Computed values

Calculations on Ca7MnRu16O48 in #162 with r2SCAN yield a volume per atom of 12.4 A^3/atom.
With r2SCAN, we obtain for ZnNi2SbO6 in #146 a volume per atom of 10.3 A^3/atom.